DFT results

Na2ZnSiS2Se2 (Fmm2), -1.2% biaxial strain in the (010) plane by PBEsol => strain-induced change in total energy 2.026 meV per atom, mean in-plane stress σ$_{∥}$ (positive = tensile) -1.145 GPa